Simulation summary

* aqueous [Te(PO4)(OH)5]²⁻, octahedral, singlet, ligand bound by 1 phosphoryl O; ligand, in any protonation state: phosphate: ωB97M-V/SMD//B3LYP-D4 with no outer waters Te–O (ligand phosphoryl) Wiberg bond order 0.58, lowest Te–OH WBI 0.59, max Wiberg BO for Te–hydroxo bonds 0.64